DFT results

We ran optB88-vdW//rev-vdW-DF2 on the reaction ScCp2* + AlH3Cl* → ScHCp2* + AlH2Cl* on Al/Sc-terminated Al3Sc(111) (remark: this method puts whole depositions too far uphill) and found that its reaction energy with each species adsorbed separately is -0.38 eV.

We ran ωB97M-V//PBE0-D3(BJ) on the gas-phase reaction Si(CH3)3(OC(CF3)(CHC(CF3)(O))) → Si(CH3)2(OC(CF3)(CHC(CF3)(O))) + CH3 and found that its ΔH_rxn at 298 K is 152.2 kJ mol⁻¹.

We ran LAK on r2SCAN geometries on an O atom (bonded to 2 In and 2 Zn; 3.69 Å from the defect) at an O vacancy holding one H (charge +1; as H on metal; the missing O was bonded to 4 Zn; nearest metals Zn at 1.7 Å, Zn at 2.0 Å, Zn at 2.4 Å, Zn at 2.6 Å and Zn at 3.4 Å) in amorphous indium-zinc oxide (1:3 In:Zn) (remark: such values missed their lab check; a learned potential made the glass; includes a lasting rearrangement of the glass) and found that its ¹⁷O NMR quadrupolar coupling parameter C_Q is 1.89 MHz.

When a near-interface C dangling bond with three Si back-bonds at Al2O3/4H-SiC(0001) (1.1 Å into the 4H-SiC from interface 2, the C face, (000-1), of 4H-SiC against Al2O3, Fermi level at the VBM of 4H-SiC, against H2 molecules) is calculated with HISS (remark: one site in one model; not checked against measurements), the E_f from the H-passivated site, q = +1 is 2.05 eV, the E_f from the H-passivated site, q = 0 is 1.98 eV and the E_f from the H-passivated site, q = -1 is 3.69 eV.